First-principles data

At the r2SCAN+rVV10 level, C6H4BO2Cl (space group C2/c) shows a hydrostatic pressure coefficient of the energy gap of -262 meV/GPa, a calculated derivative of the band gap with respect to ln V of 2.88 eV, a calculated rate of change of the minimum vertical gap with the natural logarithm of volume of 3.17 eV and a bulk modulus −V(∂P/∂V) of 11.0 GPa.
According to r2SCAN+rVV10, HfGeTe3 (space group Pnma) has a hydrostatic pressure coefficient of the energy gap of -25.6 meV/GPa, a calculated derivative of the band gap with respect to ln V of 0.52 eV, a calculated rate of change of the minimum vertical gap with the natural logarithm of volume of 0.52 eV and a bulk modulus −V(∂P/∂V) of 20.3 GPa.
According to r²SCAN, Na3BS3 (space group C2/c) has a hydrostatic pressure coefficient of the energy gap of -35.5 meV/GPa, a calculated derivative of the band gap with respect to ln V of 0.79 eV, a calculated rate of change of the minimum vertical gap with the natural logarithm of volume of 1.35 eV and a bulk modulus −V(∂P/∂V) of 22.3 GPa.
At the r2SCAN+rVV10 level, C11H17NO9Zn (space group P1) shows a hydrostatic pressure coefficient of the energy gap of -67.8 meV/GPa, a calculated derivative of the band gap with respect to ln V of 1.28 eV, a calculated rate of change of the minimum vertical gap with the natural logarithm of volume of 0.97 eV and a bulk modulus −V(∂P/∂V) of 18.9 GPa.